At the r2SCAN+rVV10 level, the ligand transfer F* + AlCl(CH3)2 → Cl* + AlF(CH3)2, which hands Cl to a top Zr atom (originally bonded to 5 F and 3 O; already with 1 Cl in place of as many F) on fluorinated monoclinic ZrO2(-111), with 18.0 F per nm² (1.33 nm² cell) (remark: the starting surface has a lower form; the surface is metastable, as it has a lower form) shows a Cl-Zr separation at the saddle point (bond formed in the reaction) of 3.41 angstrom, an Al-F separation at the saddle point (bond formed in the reaction) of 1.99 angstrom, an aluminum-chlorine distance in the transition-state geometry, for the bond that breaks of 2.87 angstrom, a r‡(F-Zr), shorter of two cleaved bonds of 2.24 angstrom, a r‡(F-Zr), longer of two cleaved bonds of 2.34 angstrom and a lower bound on the barrier's imaginary frequency along the reaction coordinate at the transition state of 76 cm-1.